{"compound": "trigonal Ge2SbAlTe5", "space_group": "P3m1, #156", "system": "neutral Te_Al center, 36-atom supercell", "method": "HSE06", "remark": "doubtful", "total magnetization of the cell [μ_B]": 1}